{"formula": "MoSi2C3", "sg": "P3m1", "xc": "DFT-PBE", "volume [Å³ per atom]": 11.3}